At the DFT (PBEsol) level, monoclinic Mg2CdZnS4 [Pm, #6] shows an aggregate shear-wave velocity V_S of 2.461 km/s and a Debye temperature Θ_D from the average sound velocity of 293.1 K.